Compound  Space group  System  Theory  Remark  Enthalpy of formation [eV per atom]
Sr<sub>6</sub>Co<sub>3</sub>NiO<sub>12</sub>  P1  -  PBE+U  -  -2.32
tungsten triselenide (WSe<sub>3</sub>)  Imma  -  GGA-PBE  doubtful: it includes the strain energy of another functional's geometry  -0.05
Mo<sub>3</sub>Fe<sub>3</sub>Sn<sub>2</sub>  Amm2  -  MACE-MPA-0 (machine-learned potential)  -  0.19
lutetium orthoaluminate (LuAlO<sub>3</sub>)  R32  -  r²SCAN  doubtful: it includes the strain energy of another functional's geometry  -3.56
HfSi<sub>2</sub>N<sub>4</sub>  Imma  -  MACE-MPA-0+D3(BJ) (machine-learned potential)  -  -1.11
barium zinc fluoride (BaZnF<sub>4</sub>)  R-3m  -  rev-vdW-DF2  doubtful: it includes the strain energy of another functional's geometry  -3.00
SiMoN2  P4/mmm  -  PET-OMAD-S (machine-learned potential)  -  -0.02
InNbC<sub>2</sub>  P6<sub>3</sub>mc  -  GGA-PBEsol  -  0.54
Dy<sub>7</sub>Mn<sub>4</sub>HgGa<sub>12</sub>  P4/m  -  GGA-PBE  -  -0.42
NiBiSbTe<sub>4</sub>  -  2D slab  SevenNet-l3i5 (machine-learned potential)  -  -0.15
Ga5P3As2  R3m  -  GGA-PBE  -  -0.39
IrCu<sub>3</sub>  R-3m  -  SevenNet-0 (machine-learned potential)  -  0.09
ordered MoS<sub>1.5</sub>Se<sub>0.5</sub>  P-3m1  -  PBE+D3(BJ)  -  -0.93
Ca<sub>2</sub>MgMn<sub>2</sub>O<sub>7</sub>  I4/mmm  -  PBE+U  -  -2.41
RuAl<sub>2</sub>B<sub>6</sub>  R-3m  R-3m-type order, 42% pairs of dissimilar atoms  PET-OMAD-S (machine-learned potential)  -  -0.05
D019 Ti<sub>3</sub>Ga  P6<sub>3</sub>/mmc  -  GGA-PBEsol  -  -0.35